[DFT (r2SCAN)] trigonal AlAs₆Ga₂In₃ (P3m1, #156): electron effective mass = 0.04 m_0
[AM05] monoclinic LuO₆SbSr₂ (C2/m, #12): ΔEf = -2.78 eV per atom
[HISS] tetragonal ordered Ti₀.₅Zr₀.₅ (I4/mmm, #139): calculated bandgap energy = 0.00 eV
[PET-OMat-S+D3(BJ) (machine-learned potential)] monoclinic hafnium trisulphide (P2₁/m, #11), +1% [100] uniaxial strain: softest optical mode frequency at q = 0 (negative if unstable) = 64.28 cm⁻¹
[hybrid DFT (HSE06)] RuCo2Al3 (P4/mmm): mean density of states in a window of roughly ±0.2 eV centred on EF = 0.203 states/eV per atom
[WC] triclinic BrCl₃ORbV (P1, #1) (remark: doubtful: it includes the strain energy of another functional's geometry): ΔEf = -1.58 eV per atom
[PET-OMAD-S (machine-learned potential)] CsCl-type CuY: volume = 20.1 Å³ per atom
[PET-MAD-S 1.6 (machine-learned potential)] LaCuO2 (P63/mmc), -0.5% biaxial strain in the (0001) plane: mean phonon thermal conductivity κph at a temperature of 300 K = 12.66 W m-1 K-1, phonon thermal conductivity perpendicular to the c-axis at 300 K = 11.06 W m-1 K-1, lattice thermal conductivity in the c direction at 300 K = 15.84 W m-1 K-1, Tr(κL)/3 at 300 K with zero isotopic mass variance = 12.70 W m-1 K-1